r2SCAN+rVV10 with HSE06 band edges run on WZ indium(III) phosphide, phosphorus interstitial (remark: further charges may be stable) finished: ZPL energy for electron capture by the +1 charge state = 0.81 eV, lattice reorganization energy λ (e⁻ capture, initial q = +1) = 1.17 eV, average phonon energy for electron capture in charge state +1 = 9 meV, lower-bound Huang-Rhys factor for capture of an electron by the defect with charge +1 = 125.9, classical CC-diagram barrier to nonradiative electron trapping by a defect of charge +1 = 0.03 eV
DD-RSH-CAM run on scheelite lutetium orthovanadate, molybdenum replacing vanadium (remark: further charges may be stable) finished: (+1/0) CTL above the VBM = 3.81 eV, (+1/0) CTL below the CBM = 1.56 eV
r2SCAN meta-GGA run on Fe7Co (C2/m, No. 12), (010) surface plane, outermost layer Fe7Co, subsurface Fe7Co finished: surface formation energy = 2.58 J/m^2
r2SCAN meta-GGA run on Pt2GaSn (P2_1/m, No. 11), (001) surface plane, outermost layer Sn, subsurface 2 Pt finished: surface formation energy = 1.00 J/m^2
r2SCAN meta-GGA run on RuxFe1−xSi (x = 0.5) (Pm-3m, No. 221), random mixed crystal finished: heat of mixing = 50.7 meV/atom, ΔH_mix/[x(1 − x)] = 0.406 eV per shared site, volumetric mass density = 7.79 g/cc, deviation from Vegard's law, (V − V_Vegard)/V_Vegard = 1.3 %
HSE06 hybrid DFT run on ordered ZnSe0.8S0.2 (R3m, No. 160), vacant selenium site, Wyckoff site 3a, x = 0, y = 0, z = 0.95 (remark: further charges may be stable) finished: (+2/0) CTL above the VBM = 1.30 eV, (+2/0) CTL below the CBM = 1.15 eV, (0/-2) CTL above the VBM = 2.40 eV, (0/-2) CTL below the CBM = 0.05 eV
DD-RSH-CAM run on weberite-type La3TaO7, vacant oxygen site, Wyckoff site 16h, x = 0.12, y = 0.32, z = 0.53 (remark: By its imaginary polar vibration the perfect crystal would distort at 0 K, and these numbers are for the undistorted form) finished: (+2/+1) CTL above the VBM = 4.94 eV, (+2/+1) CTL below the CBM = 1.21 eV, (-1/-2) CTL above the VBM = 5.89 eV, (-1/-2) CTL below the CBM = 0.26 eV
HSE06 hybrid DFT run on monoclinic hafnia, defect pair of a fluorine interstitial and indium replacing hafnium (remark: In_Hf–F_i can rearrange into a lower defect; F_i can rearrange into a lower defect) finished: binding energy for In_Hf′ + F_i′ -> (In_Hf–F_i)′′ (energy released on pairing) = -0.06 eV
RPA+ on HSE06's orbitals run on GaSb, He migration by the interstitial mechanism, zinc-blende, charge 0 finished: migration energy for three-dimensional diffusion = 0.58 eV
r2SCAN with HSE06 band edges run on parawollastonite (CaSiO3) (P21/c), interstitial O, in the growth that favours it most finished: energy of defect formation with the Fermi level at the gap centre = 2.12 eV
r2SCAN meta-GGA run on Zr5Ge4 (P4_12_12, No. 92), (110) surface plane, outermost layer Zr5Ge4, subsurface 2 Ge finished: electron work function = 4.23 eV
r2SCAN with HSE06 band edges run on TiSnO4 (I41md), Cr on Sn's site, in the growth that favours it most finished: formation energy (charge +2, Fermi level at VBM) = -1.74 eV, formation energy (charge +1, Fermi level at VBM) = -0.84 eV, formation energy (charge 0, Fermi level at VBM) = 0.32 eV, formation energy (charge -1, Fermi level at VBM) = 1.98 eV
HSE06 hybrid DFT run on CuAu-type In0.5Ga0.5As, defect pair of a vacant gallium site and silicon replacing gallium, alloy in an ordered configuration (remark: Si_Ga–v_Ga can rearrange into a lower defect; v_Ga can rearrange into a lower defect) finished: binding energy for Fermi level at the valence band maximum (energy released on pairing) = 0.37 eV, binding energy for Fermi level in the middle of the gap (energy released on pairing) = 0.69 eV, binding energy for neutral pair from neutral constituents (energy released on pairing) = 1.00 eV
r2SCAN meta-GGA run on TiNbN2 (P4/mmm, No. 123) finished: enthalpy of formation = -1.52 eV atom⁻¹
r2SCAN meta-GGA run on Bi3In5S12 (C2/m, No. 12), (100) surface plane, outermost layer S, subsurface S and In, from the bulk band edges finished: IP = 6.51 eV
r2SCAN meta-GGA run on SrCu2Ge2 (I4/mmm, No. 139), (001) surface plane, outermost layer half a layer of Sr, subsurface Ge finished: electron work function = 2.31 eV
r2SCAN meta-GGA run on Ru0.25Re0.75 (P63/mmc), random alloy finished: volume per atom = 14.4 Å³/atom
r2SCAN with HSE06 band edges run on Zr(PO4)F (C2/c, No. 15), vacant fluorine site (remark: further charges may be stable) finished: zero-phonon energy for hole capture at a centre of charge 0 = 4.39 eV, relaxation energy E_rel (hole capture, initial charge 0) = 2.00 eV, average phonon energy for hole capture in charge state 0 = 51 meV, lower bound on the Huang–Rhys factor S for hole capture in charge state 0 = 39.1, classical barrier for nonradiative hole capture in charge state 0 = 0.71 eV, PL band maximum ħω_max for radiative capture of a VBM hole in charge state 0 = 2.38 eV
r2SCAN meta-GGA run on monoclinic ZrO2 (P21/c), Sr on Zr's site finished: metastable (-1/-2) CTL above the VBM = 0.42 eV
r2SCAN meta-GGA run on MoPt2Si3 (Pmc2_1, No. 26), (010) surface plane, outermost layer Pt, subsurface Si finished: surface formation energy = 2.02 J/m^2
r2SCAN with HSE06 band edges run on Mg2(BO3)F (Pnma, No. 62), silicon replacing boron finished: number of unpaired electrons in the +1 charge state = 0.00, number of unpaired electrons in the 0 charge state = 1, number of unpaired electrons in the -1 charge state = 0.00
r2SCAN meta-GGA run on Zn2SnGeN4 (Pmn2_1, No. 31), (110) surface plane, outermost layer Sn, subsurface N finished: calculated forbidden gap width at the crystal surface = 0.69 eV
r2SCAN with HSE06 band edges run on La2YRhO6 (P21/c), Rh vacancy, in the growth that favours it most (remark: further charges may be stable) finished: energy of defect formation with the Fermi level at the gap centre = 0.57 eV
r2SCAN meta-GGA run on zirconium nitride fluoride (P2_1/c, No. 14), (100) surface plane, outermost layer F, subsurface Zr, from the bulk band edges finished: IP = 5.81 eV